[optB86b-vdW on r2SCAN geometries] WC [#187], Au in solid solution, element-rich limits at μi = μi(pure element) or where a vacancy formation energy reaches zero, other compounds neglected (remark: the same calculation in r2SCAN missed its lab check): equilibrium activation energy Q for diffusion via W vacancies in the W-rich limit, measured from its lowest-energy site = 9.50 eV, equilibrium activation energy Q for diffusion via W vacancies in the C-rich limit, measured from its lowest-energy site = 9.01 eV
[RPBE on r2SCAN geometries] W2C [#162], Mg in solid solution, element-rich limits at μi = μi(pure element) or where a vacancy formation energy reaches zero, other compounds neglected (remark: the same calculation in r2SCAN missed its lab check): equilibrium activation energy Q for diffusion via W vacancies in the W-rich limit, measured from its lowest-energy site = 4.50 eV, equilibrium activation energy Q for diffusion via W vacancies in the C-rich limit, measured from its lowest-energy site = 4.45 eV